{"compound": "junction between AlGaN (Al content 43.75%) and AlGaN (Al content 87.5%), (0001) orientation, at the in-plane lattice constant of GaN", "method": "HSE06 + spin-orbit coupling", "electron barrier from the first layer into the second [eV]": 0.606, "calculated first layer's gap [eV]": 4.00, "calculated second layer's gap [eV]": 4.80}
{"compound": "In0.9375Ga0.0625As/In0.8125Al0.1875As on In0.75Al0.25As(001)", "method": "HSE06 + spin-orbit coupling", "electron barrier from the first layer into the second [eV]": 0.252, "hole barrier from the first layer into the second [eV]": 0.139, "calculated first layer's gap [eV]": 0.333, "calculated second layer's gap [eV]": 0.723}